Computed values

## amorphous Si3N4 surface with 4.3 NH2 and 4.3 NH groups per nm², Si atom (in a molecule with no bond to the surface; bonded to 2 N and 2 C) of intact adsorbed SiMe2(NMe2)2, adsorbate coverage of 0.86 per nm²
r²SCAN+rVV10 results
remark: one small patch, and a learned potential made the glass; the surface is metastable, as it has a lower form
minimum bond distance r_min(Si–N): 1.72 Å
longest Si–N bond length: 1.76 Å
minimum bond distance r_min(Si–C): 1.86 Å
longest Si–C bond length: 1.87 Å
Δz above the uppermost heavy atom of the adsorbate-free surface: 2.2 Å